Hf₃GeO₈(112) surface [I-42m]; r2SCAN meta-GGA; surface energy 1.52 J/m2
ordered MgSe₀.₇₅S₀.₂₅(10-13) surface [P-6m2]; r2SCAN+rVV10; surface energy 0.81 J/m2
NdThCN(210) surface [P4/nmm]; r2SCAN meta-GGA; surface energy 1.12 J/m2
Al2O3 [P63/mmc], (10-14) surface; r2SCAN meta-GGA; surface energy 1.47 J/m2 [experimental value: Al2O3 (phase not stated): mean surface energy 0.9 J/m²]
wolframite-type magnesium molybdate(11-1) surface; r2SCAN meta-GGA; surface energy 0.75 J/m2
CsLi₃Ba₄As₃(0001) surface [P-6m2]; r2SCAN+rVV10; surface energy 0.20 J/m2
hafnium diarsenide (HfAs₂) [Pnma], (101) surface; r2SCAN meta-GGA; surface energy 1.12 J/m2
MgCu₃(11-26) surface [R-3m]; r2SCAN meta-GGA; surface energy 1.41 J/m2
Cu₉O₁₀(001) surface [P-1]; r2SCAN+U+rVV10; surface energy 0.40 J/m2
LaVC₂(102) surface [Pnma]; r2SCAN meta-GGA; surface energy 1.38 J/m2
inverse spinel magnesium gallium oxide(001) surface [Imma]; r2SCAN meta-GGA; surface energy 1.49 J/m2
ZnNiP₂S₆(001) surface [P2₁/c]; r2SCAN+rVV10; surface energy 0.15 J/m2
Zr₂ZnC(20-21) surface [P6₃/mmc]; r2SCAN meta-GGA; surface energy 1.55 J/m2
Hf₆ReZn₅(010) surface [Cmmm]; DFT (PBEsol); surface energy 1.95 J/m2
titanium monoboride (TiB) [Pnma], (210) surface; r2SCAN meta-GGA; surface energy 2.88 J/m2
PtHg2 [P4/mmm], (101) surface; r2SCAN meta-GGA; surface energy 0.76 J/m2
Sc₃C₂(20-1) surface [C2/m]; r2SCAN meta-GGA; surface energy 1.47 J/m2
magnesium monosulfide (MgS) [Cm], (100) surface; r2SCAN meta-GGA; surface energy 0.49 J/m2
Al₅Si₁₈C₂₀PN₄(001) surface [P1]; r2SCAN meta-GGA (remark: may be polar); surface energy 3.45 J/m2
Hf7V9Si8 [P4mm], (111) surface; r2SCAN meta-GGA; surface energy 2.54 J/m2
AgZnAl [P-3m1], (01-11) surface; r2SCAN meta-GGA; surface energy 0.83 J/m2
CaNi₂As₂(001) surface [I4/mmm], spin-restricted; r2SCAN meta-GGA; surface energy 0.88 J/m2
VAl₁₄(001) surface [P4₂/mnm]; r2SCAN meta-GGA; surface energy 1.05 J/m2
B2AsP [P-4m2], (001) surface; r2SCAN+rVV10 (remark: may be polar); surface energy 2.09 J/m2